DFT results

Task: estimate the rev-vdW-DF2 result for Ru(CO)₂(ads) → Ru(CO)(ads) + CO(ads) on N-covered Ru(0001), initial N coverage 3.9 atoms nm⁻² (lateral cell area: 1.02 nm²) (remark: this method puts whole depositions too far uphill; the search may have missed a lower arrangement of the layer).
Answer: reaction energy E_rxn, non-interacting separate adsorbates 0.22 eV

Task: estimate the r²SCAN+rVV10//rev-vdW-DF2 result for H₂O(ad) → OH(ad) + H(ad) on Cp/Mo(110) (Cp precoverage 2.3 × 10¹⁴ cm⁻²) (lateral cell area: 1.75 nm²) (remark: not checked against measurements).
Answer: reaction energy E_rxn, non-interacting separate adsorbates -1.56 eV